cubic CuAgZn2 (#225)
functional: r2SCAN
bulk resistivity at room temperature: 8.0 μΩ cm

tetragonal Er5P4S (#87)
functional: r2SCAN
bulk resistivity at room temperature: 15.4 μΩ cm

orthorhombic Sr3Mg4Ge4 (#71)
functional: PBEsol
bulk resistivity at room temperature: 104.2 μΩ cm

tetragonal YAg4Al2 (#139)
functional: r2SCAN
bulk resistivity at room temperature: 19.5 μΩ cm

purple plague (AuAl2) (Fm-3m)
functional: r2SCAN
bulk resistivity at room temperature: 6.0 μΩ cm
experiment: resistivity 8 μΩ cm

monoclinic Sc5SbTe5 (#12)
functional: r2SCAN
bulk resistivity at room temperature: 35.8 μΩ cm

AlB2-type MgB2 (#191)
functional: r2SCAN
bulk resistivity at room temperature: 6.4 μΩ cm
experiment: resistivity 10 μΩ cm (AlB2 type, 300 K, clean sample)

tetragonal BaPd2P2 (#139)
functional: PBEsol
bulk resistivity at room temperature: 33.5 μΩ cm

rhombohedral Zr4CN3 (#166)
functional: r2SCAN
bulk resistivity at room temperature: 16.9 μΩ cm

orthorhombic Sc4GeS2 (#63)
functional: PBEsol
bulk resistivity at room temperature: 101.4 μΩ cm

orthorhombic Fe3Al2Si4 (#63)
functional: r2SCAN
bulk resistivity at room temperature: 18.4 μΩ cm

tetragonal ZrPd2 (#139)
functional: r2SCAN
bulk resistivity at room temperature: 15.9 μΩ cm

Ti2ZnN (P63/mmc)
functional: PBEsol
bulk resistivity at room temperature: 31.8 μΩ cm

orthorhombic NbRh2 (#65)
functional: r2SCAN
bulk resistivity at room temperature: 21.8 μΩ cm

orthorhombic Cu2Ge (#62)
functional: r2SCAN
bulk resistivity at room temperature: 15.0 μΩ cm

orthorhombic Ir2HfSi (#63)
functional: r2SCAN
bulk resistivity at room temperature: 56.2 μΩ cm